DFT results

Task: estimate the GGA-PBEsol result for SnGeSi4 in I-4m2 (+2.4% shear strain between [110] and [001]) (remark: without LO-TO splitting).
Answer: highest phonon wavenumber at q = 0 (without LO–TO splitting) 462 cm⁻¹

Task: estimate the HSE result for BaZnGa in P63/mmc (on the lattice of SrZnGa) (remark: doubtful: it relaxed to a cell whose proportions differ from the given one's by over 8%; without LO-TO splitting).
Answer: highest phonon wavenumber at q = 0 (without LO–TO splitting) 189 cm⁻¹